First-principles data

* LaNi2Al2 (Fddd): r2SCAN interband part of Im ε(ω) at a photon energy of 3 eV 10, interband part of Im ε(ω) at a photon energy of 5 eV 8.0
* Hf2Zn3In (Fmmm): r2SCAN interband part of Im ε(ω) at a photon energy of 3 eV 13, interband part of Im ε(ω) at a photon energy of 5 eV 13
* Hf2Mo (I4/mmm): r2SCAN interband part of Im ε(ω) at a photon energy of 0.5 eV 42, interband part of Im ε(ω) at a photon energy of 0.75 eV 53, interband part of Im ε(ω) at a photon energy of 1 eV 34, interband part of Im ε(ω) at a photon energy of 1.25 eV 23, interband part of Im ε(ω) at a photon energy of 1.5 eV 19, interband part of Im ε(ω) at a photon energy of 2 eV 15
* Ca2Ni4PdAs3 (P-4m2): r2SCAN interband part of Im ε(ω) at a photon energy of 3 eV 7.5, interband part of Im ε(ω) at a photon energy of 5 eV 6.8
* NdTe2 (P4/nmm): r2SCAN+rVV10 interband part of Im ε(ω) at a photon energy of 0.5 eV 4.0, interband part of Im ε(ω) at a photon energy of 0.75 eV 1.5, interband part of Im ε(ω) at a photon energy of 1 eV 1.4, interband part of Im ε(ω) at a photon energy of 1.25 eV 2.1, interband part of Im ε(ω) at a photon energy of 1.5 eV 3.0, interband part of Im ε(ω) at a photon energy of 2 eV 3.6
* Ca2AuAl7 (P-4m2): r2SCAN interband part of Im ε(ω) at a photon energy of 3 eV 17, interband part of Im ε(ω) at a photon energy of 5 eV 4.8
* CrCl2F4 (C2/m): r2SCAN+rVV10 interband part of Im ε(ω) at a photon energy of 3 eV 1.6, interband part of Im ε(ω) at a photon energy of 5 eV 0.68
* ErPdSn (Pnma): r2SCAN interband part of Im ε(ω) at a photon energy of 0.5 eV 32, interband part of Im ε(ω) at a photon energy of 0.75 eV 17, interband part of Im ε(ω) at a photon energy of 1 eV 18, interband part of Im ε(ω) at a photon energy of 1.25 eV 19, interband part of Im ε(ω) at a photon energy of 1.5 eV 17, interband part of Im ε(ω) at a photon energy of 2 eV 14
* TiV5W4 (P4/mmm): r2SCAN interband part of Im ε(ω) at a photon energy of 3 eV 20, interband part of Im ε(ω) at a photon energy of 5 eV 19
* V8Ga (Fmmm): r2SCAN interband part of Im ε(ω) at a photon energy of 3 eV 25, interband part of Im ε(ω) at a photon energy of 5 eV 8.1
* NiV2Se4 (C2/m): r2SCAN interband part of Im ε(ω) at a photon energy of 3 eV 11, interband part of Im ε(ω) at a photon energy of 5 eV 7.7
* Mg2Au9 (C2/m): r2SCAN interband part of Im ε(ω) at a photon energy of 0.5 eV 108, interband part of Im ε(ω) at a photon energy of 0.75 eV 74, interband part of Im ε(ω) at a photon energy of 1 eV 39, interband part of Im ε(ω) at a photon energy of 1.25 eV 23, interband part of Im ε(ω) at a photon energy of 1.5 eV 13, interband part of Im ε(ω) at a photon energy of 2 eV 6.4
* Mg4Pd5Bi (P4/mmm): r2SCAN interband part of Im ε(ω) at a photon energy of 0.5 eV 84, interband part of Im ε(ω) at a photon energy of 0.75 eV 37, interband part of Im ε(ω) at a photon energy of 1 eV 25, interband part of Im ε(ω) at a photon energy of 1.25 eV 20, interband part of Im ε(ω) at a photon energy of 1.5 eV 18, interband part of Im ε(ω) at a photon energy of 2 eV 12
* CaPd5Ga2 (Immm): r2SCAN interband part of Im ε(ω) at a photon energy of 0.5 eV 32, interband part of Im ε(ω) at a photon energy of 0.75 eV 30, interband part of Im ε(ω) at a photon energy of 1 eV 37, interband part of Im ε(ω) at a photon energy of 1.25 eV 27, interband part of Im ε(ω) at a photon energy of 1.5 eV 27, interband part of Im ε(ω) at a photon energy of 2 eV 21
* BaSr2CaAg (P4/mmm): r2SCAN interband part of Im ε(ω) at a photon energy of 0.5 eV 41, interband part of Im ε(ω) at a photon energy of 0.75 eV 35, interband part of Im ε(ω) at a photon energy of 1 eV 26, interband part of Im ε(ω) at a photon energy of 1.25 eV 17, interband part of Im ε(ω) at a photon energy of 1.5 eV 11, interband part of Im ε(ω) at a photon energy of 2 eV 6.6
* Ti2SbS6 (C2/m): r2SCAN+rVV10 interband part of Im ε(ω) at a photon energy of 3 eV 4.3, interband part of Im ε(ω) at a photon energy of 5 eV 10
* Ni3Pt4Zn (I4/mmm): r2SCAN interband part of Im ε(ω) at a photon energy of 3 eV 13, interband part of Im ε(ω) at a photon energy of 5 eV 5.5
* VPd4Al (P4/mmm): r2SCAN interband part of Im ε(ω) at a photon energy of 0.5 eV 102, interband part of Im ε(ω) at a photon energy of 0.75 eV 62, interband part of Im ε(ω) at a photon energy of 1 eV 47, interband part of Im ε(ω) at a photon energy of 1.25 eV 36, interband part of Im ε(ω) at a photon energy of 1.5 eV 29, interband part of Im ε(ω) at a photon energy of 2 eV 18
* Ba3BiAs (Cmmm): r2SCAN+rVV10 interband part of Im ε(ω) at a photon energy of 3 eV 9.3, interband part of Im ε(ω) at a photon energy of 5 eV 6.6
* ordered Mg0.8Zn0.2Pd (P4/mmm): r2SCAN interband part of Im ε(ω) at a photon energy of 0.5 eV 61, interband part of Im ε(ω) at a photon energy of 0.75 eV 29, interband part of Im ε(ω) at a photon energy of 1 eV 18, interband part of Im ε(ω) at a photon energy of 1.25 eV 13, interband part of Im ε(ω) at a photon energy of 1.5 eV 11, interband part of Im ε(ω) at a photon energy of 2 eV 9.4
* SrAu8Bi3 (P3m1): r2SCAN interband part of Im ε(ω) at a photon energy of 0.5 eV 55, interband part of Im ε(ω) at a photon energy of 0.75 eV 43, interband part of Im ε(ω) at a photon energy of 1 eV 40, interband part of Im ε(ω) at a photon energy of 1.25 eV 50, interband part of Im ε(ω) at a photon energy of 1.5 eV 41, interband part of Im ε(ω) at a photon energy of 2 eV 29
* ScZrNiSi2 (C2/m): r2SCAN interband part of Im ε(ω) at a photon energy of 0.5 eV 34, interband part of Im ε(ω) at a photon energy of 0.75 eV 35, interband part of Im ε(ω) at a photon energy of 1 eV 31, interband part of Im ε(ω) at a photon energy of 1.25 eV 23, interband part of Im ε(ω) at a photon energy of 1.5 eV 18, interband part of Im ε(ω) at a photon energy of 2 eV 19
* Sc8AsTe4Se3 (R-3m): r2SCAN interband part of Im ε(ω) at a photon energy of 3 eV 5.4, interband part of Im ε(ω) at a photon energy of 5 eV 8.3
* γ-brass Ag5Zn8: r2SCAN interband part of Im ε(ω) at a photon energy of 3 eV 11, interband part of Im ε(ω) at a photon energy of 5 eV 2.6
* Hf6Si2P (P-62m): r2SCAN interband part of Im ε(ω) at a photon energy of 3 eV 11, interband part of Im ε(ω) at a photon energy of 5 eV 9.4
* Ta3NbW2 (P4/mmm): r2SCAN interband part of Im ε(ω) at a photon energy of 3 eV 17, interband part of Im ε(ω) at a photon energy of 5 eV 22
* Sc3PTe2 (C2/c): r2SCAN interband part of Im ε(ω) at a photon energy of 0.5 eV 23, interband part of Im ε(ω) at a photon energy of 0.75 eV 19, interband part of Im ε(ω) at a photon energy of 1 eV 12, interband part of Im ε(ω) at a photon energy of 1.25 eV 7.1, interband part of Im ε(ω) at a photon energy of 1.5 eV 6.2, interband part of Im ε(ω) at a photon energy of 2 eV 4.6
* La2Pt6AlGe (C2/m): r2SCAN interband part of Im ε(ω) at a photon energy of 0.5 eV 67, interband part of Im ε(ω) at a photon energy of 0.75 eV 46, interband part of Im ε(ω) at a photon energy of 1 eV 35, interband part of Im ε(ω) at a photon energy of 1.25 eV 28, interband part of Im ε(ω) at a photon energy of 1.5 eV 25, interband part of Im ε(ω) at a photon energy of 2 eV 25
* La2RhZn5 (Cmcm): r2SCAN interband part of Im ε(ω) at a photon energy of 3 eV 12, interband part of Im ε(ω) at a photon energy of 5 eV 6.9
* UTaB4 (P6/mmm): r2SCAN interband part of Im ε(ω) at a photon energy of 0.5 eV 86, interband part of Im ε(ω) at a photon energy of 0.75 eV 59, interband part of Im ε(ω) at a photon energy of 1 eV 48, interband part of Im ε(ω) at a photon energy of 1.25 eV 37, interband part of Im ε(ω) at a photon energy of 1.5 eV 30, interband part of Im ε(ω) at a photon energy of 2 eV 26
* V2WRu (P4/mmm): r2SCAN interband part of Im ε(ω) at a photon energy of 3 eV 24, interband part of Im ε(ω) at a photon energy of 5 eV 14
* Ca2Cu3AuAs4 (P-4m2): r2SCAN interband part of Im ε(ω) at a photon energy of 0.5 eV 50, interband part of Im ε(ω) at a photon energy of 0.75 eV 31, interband part of Im ε(ω) at a photon energy of 1 eV 16, interband part of Im ε(ω) at a photon energy of 1.25 eV 10, interband part of Im ε(ω) at a photon energy of 1.5 eV 6.8, interband part of Im ε(ω) at a photon energy of 2 eV 12